Calculated properties

A (001) film of Ba3Au2Ge4 (about 9 Å thick (on the ordered crystal's own axes)) was studied in rev-vdW-DF2, where its DOS within ~0.2 eV of EF equals 0.715 states/eV per atom.

Within DFT (PBEsol), the (101̄0) surface plane of Cd₃SSeTe [P6₃mc] (t_film = 7.5 Å) is found to have a surface energy σ of 0.2 J/m².

The (010) surface plane of cobaltite (cobalt sulfarsenide) (t_film = 11.0 Å) was studied in DFT-LDA, where its VBM depth below vacuum equals 4.9 eV.

NbCoAl [Pnma] was studied in DFT (PBEsol), where its V/N equals 14 Å^3/atom.

V substituting for Ti in Y2TiInN [P4/mmm] (25% V) was studied in HSEsol, where its net magnetic moment of the simulation cell (spin only) equals 8.553 Bohr magnetons and its maximum local spin moment equals 2.176 Bohr magnetons.

Vanadium on the Y site in CaY₂O₄ [Fd3̄m] (1 of 16 replaced) was studied in r2SCANh, where its calculated E_gap (HOMO-LUMO) equals 2.506 eV, its net magnetic moment of the simulation cell (spin only) equals 2 Bohr magnetons and its maximum local spin moment equals 1.698 Bohr magnetons.

Within r2SCAN meta-GGA, the (112̄0) surface plane of LaYNi₄Sn₂ [P6̄m2] (t_film = 6.5 Å) is found to have a DOS within ~0.2 eV of EF of 0.772 states/eV per atom.

hP12-WB2 [P63/mmc] was studied in r2SCAN+SOC, where its DOS within ~0.4 eV of EF equals 0.253 states/eV per atom.